Simulation summary

CuZn2Al in I4/mmm by r2SCAN => N(E) within ~0.2 eV of EF 0.305 states/eV per atom, avg. Fermi velocity vF 11.30 10⁵ m/s
NbPd2 in Immm by r2SCAN => formation enthalpy -0.44 eV per atom
SrIrBN(100) in P4/nmm, 5.6 Å film by r2SCAN+SOC => workfunction 3.55 eV
CsLi2H6N3 in Cmcm by HSE03 => calculated max. energy gap near EF 3.350 eV, calculated HOMO-LUMO gap 3.350 eV
La2Au3ZnGa4 in P-4m2, neutral La on the Ga site (LaGa) (site 3 of 3), 30-atom cell, from the pure elements by r2SCAN => formation energy 1.80 eV
L12 VCo3, Mo at the vanadium position (Mo_V), 1 in 8 by mBEEF => N(E) within ~0.4 eV of EF 0.697 states/eV per atom
chalcopyrite CdSnP2 in I-42d by HSE06 => calculated max. energy gap near EF 1.153 eV, calculated HOMO-LUMO gap 1.153 eV [expt.: band gap 1.17 eV (chalcopyrite)]
TiRh2Co in C2/m by PET-OMat-S (machine-learned potential) => bulk modulus B0 191 GPa
Ti7Al in Fm-3m, neutral Ti vacancy (VTi) (next to 12 Ti), 32-atom cell by PBEsol => N(E) within ~0.4 eV of EF 1.425 states/eV per atom
Ta4NbC4 in I4/m, B substituting for C, 1 in 16 by PBEsol => substitutional energy 0.31 eV
In2B4SbAs5 in Cm by PBEsol => N(E) within ~0.4 eV of EF 0.286 states/eV per atom
Sc3BiTe2(110) in I4/mmm, 5.8 Å film by r2SCAN+D3(BJ)-ATM => N(E) within ~0.2 eV of EF 0.743 states/eV per atom
Mg3Au2Zn in P4/mmm by r2SCAN+SOC => N(E) within ~0.4 eV of EF 0.274 states/eV per atom
PtPd4Bi, (010) thin film, about 8 Å thick (on the ordered crystal's own axes) by HSE06 => N(E) within ~0.2 eV of EF 0.440 states/eV per atom
IrPt2S6 in C2/m by r2SCAN+D3(BJ) => N(E) within ~0.4 eV of EF 0.420 states/eV per atom
Ti3CuGa3(100) in C2/m, 9.8 Å film by r2SCAN => surface energy 2.25 J/m2